Simulation summary

| Crystal | Space group | System | Theory | Remark | Formation energy E_f [eV] |
|---|---|---|---|---|---|
| HfMoGa6 | P4/mmm, tetragonal | neutral Ga_Mo defect, 32-atom cell, from the pure elements | PET-MAD-S 1.6 (machine-learned potential) | - | 1.25 |
| Sc6In2N | Fm-3m, cubic | neutral V_In defect, 36-atom cell, from the pure elements | DFT (PBEsol) | - | 3.83 |
| Mn5Si | P-62m, hexagonal | neutral V_Mn defect (next to 10 Mn and 2 Si), 36-atom cell, Mn-rich | DFT (PBEsol) | - | 2.35 |
| RbPbAs | P6_3mc, hexagonal | neutral V_As defect, 24-atom cell, from the pure elements | HSE06 hybrid DFT | doubtful: it includes the strain energy of another functional's geometry | 1.46 |